Simulation summary

non-crystalline Si3N4 with 4.3 surface NH2 and 4.3 surface NH per square nanometer, reaction N-H* + MoO2Cl2 → N-MoO2Cl* + HCl at a full inhibitor layer of pivalic acid (bound by tBuCOOH + NH2* → C5H9O2* + NH3; 3.4 per nm²), less one molecule per cell,, surface cell area 1.16 nm² | r²SCAN+rVV10 (remark: one patch of a glass that a learned potential made; the slab has a lower form) | min of the two reacting Mo-N distances at the TS: 2.11 angstrom | longer reacting Mo–N bond distance at the saddle point: 2.26 angstrom | N–H distance between the reacting atoms in the transition state: 1.58 angstrom | Mo–Cl distance between the reacting atoms in the transition state: 3.56 angstrom | H–Cl distance between the reacting atoms in the transition state: 1.41 angstrom